formula, space group, system, method, remark, result
amorphous In-Ga-Zn oxide (In:Ga:Zn = 5:1:3), -, "O atom (bonded to 3 In; 3.74 Å from the defect) at interstitial H (charge -1; as a hydroxyl; nearest metals In at 2.3 Å, Zn at 2.5 Å, In at 2.5 Å, In at 2.7 Å and Zn at 3.0 Å)", HSE06 on r2SCAN geometries, "such values missed their lab check; a learned potential made the glass; metals trap two of the electrons, and in HSE06 such forms are almost never as stable as charge +1; includes a lasting rearrangement of the glass", quadrupole coupling C_Q of ¹⁷O 5.77 MHz
amorphous In-Ga-Zn-O (In:Ga:Zn = 5:1:6), -, "In atom (with a share of the trapped electrons; neighbours O at 2.10, 2.14 and 2.22 Å; nearest metal In at 2.98 Å; 3.08 Å from the defect) at interstitial H (charge -1; as a hydroxyl; nearest metals In at 2.6 Å, In at 2.6 Å, In at 2.6 Å, Ga at 2.7 Å and Zn at 2.9 Å)", HSE06 on r2SCAN geometries, "such values missed their lab check, which had only other elements; a learned potential made the glass; it may ionize in a larger cell; metals trap two of the electrons, and in HSE06 such forms are almost never as stable as charge +1; includes a lasting rearrangement of the glass; the sign means little, as η is near 1", quadrupole coupling C_Q of ¹¹⁵In 241 MHz; field-gradient asymmetry η 0.87
rutile germania, -, "point defect Hg_Ge, charge 0, spin 1, about D2h symmetry, nucleus: Ge with 6 O at 1.84 to 1.91 Å, 3.49 Å from the atom with the most spin, mean of 4 alike", r2SCAN on HSE06 geometries, the isotropic part lacks core polarization, isotropic ⁷³Ge hyperfine coupling a 0.49 MHz; axial ⁷³Ge hyperfine coupling b (A∥ = a + 2b) -0.17 MHz
elementary step N2O(ad) → NO(ad) + N(ad) on acac-modified Ir(111) (ligand density 3.1 nm⁻²), -, "1.61 nm² cell, acac: acetylacetonate", rev-vdW-DF2, "this method missed its lab check on clean surfaces' barriers; an adsorbed state may be short-lived; the layer has a lower arrangement that the search missed; the barrier may be far too high, as the path may not begin at the reactant's lowest pose; the search may have missed a lower arrangement of the layer", activation barrier from the adsorbed reactant 0.99 eV
rhombohedral LaAlO3, R-3c, "vacancy of Al, net spin 1 μB at charge -2 and 0 μB at charge -3", DD-r2SCAN, "one charge is never the lowest (negative U); the carrier changes its orbital on the way; such barriers missed their lab check, and real ones can be far lower", classical capture barrier from the configuration-coordinate curves (electron capture at charge -2) 1.52 eV; Marcus capture barrier (hole capture at charge -3) 0.00 eV
monoclinic zirconium dioxide, -, "Cl_O–V_O complex, charge +2, spin 1/2, on the O site with 3 Zr at a mean 2.09 Å and the O site with 3 Zr at a mean 2.09 Å, about C1 symmetry, nucleus: Zr with 6 O at 2.05 to 2.27 Å, with the most spin", r2SCAN on HSE06 geometries, not checked against measurements, quadrupole coupling eQVzz/h of ⁹¹Zr -42.2 MHz
RuTi, Pm-3m, "vacancy-mediated Y diffusion, Y substituting for Ru together with an Ru vacancy as the initial state, whose lowest-energy solute-vacancy complex places Y on an Ti site", PBEsol on r2SCAN geometries, not checked against measurements; a structure wasn't relaxed in its final electronic state; an upper bound; activation energies built on it missed their lab check, migration barrier (in all three dimensions) 4.44 eV; top of the highest hop in which the guest moves (above the lowest guest-vacancy pair) 1.70 eV
gaseous PF4, -, name: phosphorus tetrafluoride, binary-encounter-Bethe (BEB) theory on Hartree-Fock orbitals with an ωB97M-V threshold, this method missed its lab check, peak total electron-impact ionization cross section 5.97 Å²
FeAl, Pm-3m, "in tension along [100], other stresses relaxed", r²SCAN, "a lower, probably false magnetic state was set aside; run without spin, though a magnetic state lies lower at the highest stress", strain energy (at 1% tensile strain) 0.7 meV/atom; strain energy (at 2.5% tensile strain) 4.2 meV/atom; strain energy (at 5% tensile strain) 16.1 meV/atom
perfect crystal of hcp Ru, -, "tensile strain along the normal of (10-13), 0 K, laterally clamped with no shear, minimum cell that admits no slip", r²SCAN, -, "mean lateral stress (at the highest normal stress, tension positive) 18.6 GPa"
amorphous indium gallium oxide with an atomic In:Ga ratio of 1:5, -, "O atom (bonded to 3 Ga; 2.65 Å from the defect) at an O vacancy (charge 0; the missing O was bonded to 3 Ga; nearest metals Ga at 1.5 Å, Ga at 1.6 Å, Ga at 2.3 Å, In at 3.5 Å and Ga at 3.7 Å)", LAK on r2SCAN geometries, such values missed their lab check; a learned potential made the glass, quadrupole coupling C_Q of ¹⁷O 4.03 MHz
amorphous gallium zinc oxide with an atomic Ga:Zn ratio of 1:5, -, "O atom (bonded to 3 Zn; 3.91 Å from the defect) at interstitial H (charge -1; as a hydroxyl; nearest metals Zn at 2.4 Å, Zn at 2.5 Å, Zn at 2.5 Å, Zn at 2.8 Å and Zn at 3.1 Å)", HSE06 on r2SCAN geometries, "such values missed their lab check; a learned potential made the glass; it may ionize in a larger cell; metals trap two of the electrons, and in HSE06 such forms are almost never as stable as charge +1", quadrupole coupling C_Q of ¹⁷O 4.83 MHz
wurtzite AlN(0001) capacitor with Ru(0001) electrodes under short-circuit boundary conditions, -, "8 cation planes thick, hcp Ru strained to fit the film, abrupt single-domain model, with 1/3 H added for each outermost cation at its top interface, polarized away from the top interface", RPBE on r2SCAN+rVV10 geometries, the same calculation in HSE06 missed its lab check; sensitive to the k-mesh, electron barrier (interface that the polarization points away from) 2.66 eV; electron barrier (interface that the polarization points toward) 2.80 eV; hole barrier (interface that the polarization points away from) 1.68 eV; hole barrier (interface that the polarization points toward) 1.54 eV
gas-phase homolytic dissociation of TiCl4(thf) into TiCl3(thf) and an Cl atom, -, thf: tetrahydrofuran, B2GP-PLYP-D3(BJ)//ωB97X-D3(BJ), not checked against measurements, bond dissociation energy at 0 K 3.25 eV
Si-O bond scission in Si(CH3)(OH)2-OSi(OH)3 (low-k SiCOH cluster model) by aqueous HF2⁻ in the presence of NH4⁺, -, "3 extra explicit H2O, [preassociated etchant] = 1 M, associative mechanism", PBE0-D3(BJ)/SMD//B3LYP-D4, this method missed its lab check, "Gibbs energy barrier at 25 °C (largest rise from the reactants or any minimum reached first) 59.9 kJ/mol; log10 of the Eyring rate per bond in s⁻¹ (25 °C, 1 mol/L of preassociated etchant) 2.3"
InMe3 adsorbed on β-Si3N4(0001) with 6.0 Si-H and 6.0 NH per nm², -, associative (non-dissociative) adsorption at 0.67 nm⁻², ωB97M-V//r2SCAN+rVV10, not checked against measurements, adsorption energy (negative if bound) -0.92 eV
TiSi2 (titanium disilicide), Cmcm, "point defect Br_i, ground-state site, kick-out geometry with Br on the Si site, Br neighbors: 6 Ti and 7 Si, matrix Si shifted off-lattice", r²SCAN, -, Bader charge of Br -0.78 e; Bader volume of Br 20.0 Å³
ZrSiO4, I41/amd, "interstitial H, charge 0, spin 1/2, about C1 symmetry, nucleus: Zr with 8 O at 2.16 to 2.34 Å and 1 H at 2.53 Å, with the most spin", r2SCAN on HSE06 geometries, "hardly checked against measurements for such a metal; this charge is never the stable one; the orbital term is left out, and may be large; the isotropic part lacks core polarization; in a test radical the isotropic part was over 25% off the all-electron value", axial ⁹¹Zr hyperfine coupling b (A∥ = a + 2b) 22.4 MHz
Nb (niobium metal), Im-3m, "free-standing (110) slab, 0.7 nm thick,, 3 atomic layers thick, top surface covered by an ordered nitrogen overlayer at 6.4 atoms nm⁻²", RPBE on rescaled r2SCAN geometries, this method missed its lab check on elements' work functions, work function (mean of the top and bottom faces) 4.36 eV
sphalerite-type ZnS with Cd occupying 33.3% of the cation sublattice, -, "cell and ions relaxed to zero stress, single Zn32Cd16S48 SQS cell", r2SCAN+rVV10, -, mean Bader charge of Zn 0.97 e; mean Bader charge of Cd 0.93 e; mean Bader charge of S -0.95 e
La2Si2O7 in non-crystalline form, -, one Kr atom, rev-vdW-DF2 on r2SCAN+rVV10 geometries, not checked against measurements; a learned potential made the glass; in some cells counted from a lower form of the glass, "solution energy at the lowest site (from the free gas, negative if bound, median over 5 cells) 0.48 eV"
wurtzite GaN, P63mc, "Mn on Ga's site next to interstitial N, charge 0, spin 5/2, about C1 symmetry, nucleus: N with 1 N at 1.30 Å, 1 Ga at 1.85 Å and 1 Mn at 1.89 Å, part of the defect, 1.89 Å from the atom with the most spin", r2SCAN on HSE06 geometries, a state with opposed spins is lower; not HSE06's ground state, quadrupole coupling eQVzz/h of ¹⁴N -1.71 MHz; net spin on the atom (in its Voronoi cell) 0.530 electrons
"Si(100)-(2×1), with one NH2 and one H on each dimer, and every NH2 on the same side of the row", -, "band of the rock of NH2 bonded to Si (2 modes per cell) at the reacting site before the step N-H* + Hf(NEtMe)4 → N-Hf(NEtMe)3* + HNEtMe, 1.2 nm² cell", r2SCAN+rVV10, -, harmonic wavenumber (intensity-weighted mean) 874 cm-1; harmonic wavenumber with D in place of H 663 cm-1
InGaZnO4 (R3m) with Ge on 11.1% of the Zn sites (1.4×10²¹ cm⁻³), -, "crystal with Ga and Zn in separate layers, periodic array of neutral dopants, at the undoped r2SCAN lattice, site symmetry m, no spin-orbit coupling", HSE06 on r2SCAN geometries, not checked against measurements, Fermi level above the conduction band edge (undoped host with as many electrons in jellium) 2.001 eV
the gas-phase dissociative ionization e⁻ + BBr3(PMe3) → BBr3⁺ + PMe3 + 2 e⁻, -, -, CCSD(T)//ωB97X-D3(BJ), not checked against measurements, thermochemical threshold energy at 0 K 12.01 eV
amorphous In-Ga-Zn-O (In:Ga:Zn = 2:3:1), -, "O atom (bonded to 3 In; 3.09 Å from the defect) at an O vacancy (charge +2; the missing O was bonded to 1 In and 2 Ga; nearest metals In at 1.9 Å, Ga at 2.5 Å, Ga at 2.6 Å, Ga at 3.0 Å and Ga at 3.3 Å)", r²SCAN, such values missed their lab check; a learned potential made the glass, quadrupole coupling C_Q of ¹⁷O -4.78 MHz; field-gradient asymmetry η 0.69
amorphous indium zinc oxide with an atomic In:Zn ratio of 1:2, -, "O atom (bonded to 1 In and 3 Zn; 2.50 Å from the defect) at interstitial H (charge -1; as a hydroxyl; nearest metals Zn at 2.5 Å, In at 2.8 Å, Zn at 2.9 Å, Zn at 3.1 Å and In at 3.1 Å)", r²SCAN, "such values missed their lab check; a learned potential made the glass; it may ionize in a larger cell; metals trap two of the electrons, and in HSE06 such forms are almost never as stable as charge +1", quadrupole coupling C_Q of ¹⁷O 4.58 MHz; field-gradient asymmetry η 0.40
TaC (tantalum monocarbide), Fm-3m, "free-standing (100) slab, 0.22 nm thick,, thickness of 1 atomic plane", RPBE on rescaled r2SCAN geometries, -, density of states at the Fermi level 0.440 states/(eV atom)
antiferrodistortive STO, -, "point defect Ni_Ti, charge -1, spin 1/2, about C1 symmetry, nucleus: Ti with 6 O at 1.84 to 2.04 Å, 3.88 Å from the atom with the most spin, mean of 2 alike", DD-PBE0 on HSE06 geometries, not checked against measurements; some of the distortion may be the host's own, quadrupole coupling eQVzz/h of ⁴⁷Ti -16.9 MHz
the gas-phase abstraction Ru(C2H5)Cp(CO)2 + Br → Ru(CH3CH)Cp(CO)2 + HBr, -, -, ωB97X-D3(BJ), -, reaction entropy at 298 K and 1 bar 37.5 J/(mol K); zero-point contribution to the reaction enthalpy -21.7 kJ/mol
amorphous In-Ga-Zn-O (In:Ga:Zn = 1:3:6), -, "O atom (bonded to 2 Ga and 1 Zn; 2.65 Å from the defect) at an O vacancy with one H 3.7 Å away (charge -1; as H on metal; the missing O was bonded to 1 Ga and 3 Zn; the metals nearest to the vacant site are Ga at 1.3 Å, Ga at 1.7 Å, Zn at 2.3 Å, Zn at 3.3 Å and Zn at 3.4 Å)", LAK on r2SCAN geometries, "such values missed their lab check; a learned potential made the glass; metals trap two of the electrons, and in HSE06 such forms are almost never as stable as charge +1", quadrupole coupling C_Q of ¹⁷O 3.90 MHz
"shorted parallel-plate capacitor made of (0001)-oriented WZ Ga0.67Sc0.33N and (111)-oriented, nitrogen-terminated HfN electrodes", -, "single-domain film of 8 cation layers, zigzag-chain ordering of the minority cation, abrupt interfaces, rocksalt HfN coherently strained to the film", r2SCAN+rVV10, not checked against measurements, lower principal strain of the electrode to fit the film (positive if tensile) 3.6 %; higher principal strain of the electrode to fit the film (positive if tensile) 3.6 %